Computed values

| Compound | Symmetry | Theory | Result |
|---|---|---|---|
| orthorhombic ordered In1.5Al0.5O3 | Pnma, No. 62 | HSE06 | theoretical minimum direct band gap 3.06 eV; theoretical SOC-corrected band gap 2.97 eV; mass per unit volume 6.15 g/cm3; energy above the lowest-energy combination of other phases 67 meV/atom |
| monoclinic Ta2NbO7F | Cm, No. 8 | HSE06 | theoretical minimum direct band gap 3.95 eV |